Calculated properties

Within vdW-DF2, tetragonal Zn3P2 (remark: doubtful: it includes the strain energy of another functional's geometry) is found to have a formation energy from the elements of -0.17 eV atom⁻¹. When it is measured, the formation enthalpy is -159 kJ/mol (298 K, relative to white phosphorus).